DFT results

## gas-phase ligand exchange Al(CH3)2Cl + Al(CH3)2Cl → Al(CH3)Cl2 + Al(CH3)3
CCSD(T)//ωB97X-D3(BJ) results
remark: not checked against measurements
reaction enthalpy at 298 K: 16.3 kJ/mol

## gaseous Si(NEtMe)(OMe)2, name: (ethylmethylamido)dimethoxosilicon
binary-encounter-Bethe (BEB) theory on Hartree-Fock orbitals with an ωB97M-V threshold results
remark: not checked against measurements
total electron-impact ionization cross section at 50 eV: 19.5 Å²
total electron-impact ionization cross section at 70 eV: 21.1 Å²
total electron-impact ionization cross section at 100 eV: 20.9 Å²
total electron-impact ionization cross section at 200 eV: 16.9 Å²
total electron-impact ionization cross section at 500 eV: 10.1 Å²
total electron-impact ionization cross section at 1000 eV: 6.14 Å²

## reaction of [Ni(C2H7NO)(H2O)4]²⁺ with C2H7NO in water to give [Ni(C2H7NO)2(H2O)2]²⁺ and 2 H2O, ligand, in any protonation state: ethanolamine
PBE0-D3(BJ)/SMD//B3LYP-D4 with no outer waters results
remark: the same calculation in ωB97M-V/SMD missed its lab check; the method's mean absolute error on like measurements is 8.8 log units
log10 of the binding constant at 25 °C: 6.7

## isolated Li⁰–B⁰ atom pair, lowest-lying electronic state obtained
scalar-relativistic r²SCAN results
highest occupied orbital energy (0.6 Å apart): -6.41 eV
highest occupied orbital energy (0.7 Å apart): -6.20 eV
highest occupied orbital energy (0.8 Å apart): -6.14 eV
highest occupied orbital energy (0.9 Å apart): -6.22 eV
highest occupied orbital energy (1 Å apart): -5.97 eV
highest occupied orbital energy (1.1 Å apart): -5.46 eV

## (010)-oriented monoclinic HfO2 between two (001)-oriented TiN electrodes with O added at an areal density of 3.7 nm⁻², Ti atom (bonded to 1 C at 1.88 Å and 5 N at 2.10 to 2.44 Å; bonded to the added C; 0.3 Å outside the electrode's outer plane) at C on O's site (2.2 Å into the monoclinic HfO2(010) from the electrode's outer plane) in a stack
PBEsol ΔSCF on r²SCAN geometries results
remark: atoms' shifts narrowly missed their lab check; one small model of the interface
core-level Ti 2p3/2 binding energy (from the Fermi level, calibrated to one measured line): 455.60 eV
core-level Ti 2p binding-energy shift (relative to the mean line inside the electrode without the defect): 0.17 eV
initial-state part of the Ti 2p shift (relative to the mean line inside the electrode without the defect): -0.37 eV
final-state (screening) part of the Ti 2p shift (relative to the mean line inside the electrode without the defect): 0.54 eV

## aluminium arsenide, Ag_i
hybrid DFT (HSE06) results
distance from the Ag atom to its nearest neighbour, Al (charge +1): 2.60 Å
distance from the Ag atom to its nearest neighbour, Al (charge 0): 2.57 Å

## the aqueous oxidation of the Si-Si bond of Si(SiH3)(OH)2-SiH3 (a cluster model of silicon) by H2O2 with HCl, 3 further explicit waters, etchant at 1 mol/L, its parts already together, multistep oxidation
LC-ωPBE-D3(BJ)/SMD//B3LYP-D4 results
remark: this method missed its lab check; in ωB97M-V/SMD it lies below a neighboring minimum, so is no barrier from that side
Gibbs energy of the first transition state relative to the separated reactants (Si-O forms and H transfer, 25 °C): 52.7 kJ/mol

## acid hydrolysis of the Nb–O bond in the Nb2O5 cluster model NbO(OH)2-ONbO(OH)2 by aqueous H3O⁺, 3 extra explicit H2O, [etchant] = 1 M, hydrolysis pathway
ωB97M-V/C-PCM//B3LYP-D4 results
remark: this method missed its lab check; includes the metal's uptake of water; the metal may hold too few waters; forms with a further bridge, which can be much lower, were left out
Gibbs energy of the reactant complex relative to the separated reactants (25 °C): -24.9 kJ/mol
Gibbs energy of the product complex relative to the separated reactants (25 °C): 48.7 kJ/mol